DFT results

compound; space group; case; method; result
HfTiSe4; P-3m1; on the lattice of HfTiS4; PBE+D3(BJ); "mean nearest-neighbor separation 2.568 angstrom; avg. NN distance at the Se site (3 neighbors) 2.568 angstrom"
CdHgTe2; P-4m2; +2% biaxial strain in the (100) plane, other dimensions held; DFT-PBEsol; "mean nearest-neighbor separation 2.851 angstrom; minimum first-shell distance around Te 2.847 angstrom; longest Te bond length in the first coordination shell 2.863 angstrom"
orthorhombic Sn₂CSi₅; Cmm2, orthorhombic; -2.25% uniaxial deformation along [010], cell otherwise fixed; DFT-r2SCAN; "mean nearest-neighbor separation 2.197 angstrom; minimum first-shell distance around Sn 2.276 angstrom; longest Sn bond length in the first coordination shell 2.533 angstrom"
tetragonal ZnGeO₂; P4mm, tetragonal; at the lattice parameters of SnGeO₂; rev-vdW-DF2; "mean nearest-neighbor separation 2.010 angstrom; avg. NN distance at the Zn site (4 neighbors) 1.981 angstrom"
PbCl2-type stannous chloride; -; +4.5% equibiaxial strain in (100), other strain components zero; rev-vdW-DF2; "mean nearest-neighbor separation 2.711 angstrom; minimum first-shell distance around Sn 2.652 angstrom; longest Sn bond length in the first coordination shell 3.505 angstrom"
orthorhombic Mo₃Co; Immm, orthorhombic; at the lattice parameters of WMo₃; DFT-PBEsol; "mean nearest-neighbor separation 2.678 angstrom; avg. NN distance at the Co site (8 neighbors) 2.744 angstrom"
Pt₃Se₄Te₂; -; 2D slab, ε_biax = -1% in plane; DFT-PBEsol; "mean nearest-neighbor separation 2.556 angstrom; thickness excluding van der Waals radii 12.77 angstrom; minimum first-shell distance around Te 2.603 angstrom; longest Te bond length in the first coordination shell 2.624 angstrom"
cubic Rb₂PtCl₆ (rubidium hexachloroplatinate); Fm3̄m, cubic; at the lattice parameters of K₂PtCl₆; DFT-PBEsol; "mean nearest-neighbor separation 2.565 angstrom; avg. NN distance at the Rb site (12 neighbors) 3.435 angstrom"
orthorhombic ScMgGe₂; Amm2, orthorhombic; +1.6% equibiaxial strain in (001), other strain components zero; DFT-PBEsol; "mean nearest-neighbor separation 2.681 angstrom; minimum first-shell distance around Sc 2.782 angstrom; longest Sc bond length in the first coordination shell 3.013 angstrom"
trigonal ordered Zr₀.₅Ti₀.₅S₂; P3̄m1, trigonal; applied [0001]–[11̄00] shear of +3.6%; PBE+D3(BJ); "mean nearest-neighbor separation 2.486 angstrom; minimum first-shell distance around Ti 2.442 angstrom; longest Ti bond length in the first coordination shell 2.446 angstrom"
monoclinic Nb₃Ta₃AsP₅; Cm, monoclinic; -3.6% uniaxial deformation along [001], cell otherwise fixed; DFT-PBEsol; "mean nearest-neighbor separation 2.484 angstrom; minimum first-shell distance around Nb 2.463 angstrom; longest Nb bond length in the first coordination shell 2.553 angstrom"
tetragonal BiAlSr₂O₆; P4/mmm, tetragonal; at the lattice parameters of Sr₂AlTaO₆; DFT-PBEsol; "mean nearest-neighbor separation 2.057 angstrom; avg. NN distance at the Bi site (6 neighbors) 1.984 angstrom"
tetragonal Al₂YLaO₆; I4̄2m, tetragonal; -4.5% uniaxial deformation along [001], cell otherwise fixed; DFT-PBEsol; "mean nearest-neighbor separation 1.950 angstrom; minimum first-shell distance around Al 1.802 angstrom; longest Al bond length in the first coordination shell 1.892 angstrom"
InCl (indium(I) chloride); -; 2D slab, at the lattice parameters of InBr; DFT-PBE; "mean nearest-neighbor separation 2.791 angstrom; thickness excluding van der Waals radii 3.192 angstrom; avg. NN distance at the Cl site (5 neighbors) 3.212 angstrom"
Pt3Fe; P4/mmm; +3.6% biaxial strain in the (001) plane, other dimensions held; DFT-PBE; "mean nearest-neighbor separation 2.806 angstrom; minimum first-shell distance around Pt 2.806 angstrom; longest Pt bond length in the first coordination shell 2.870 angstrom"
BiSbTe₃; -; 2D slab, ε_biax = -1% in plane; DFT-PBEsol; "mean nearest-neighbor separation 3.030 angstrom; thickness excluding van der Waals radii 7.509 angstrom; minimum first-shell distance around Bi 3.027 angstrom; longest Bi bond length in the first coordination shell 3.218 angstrom"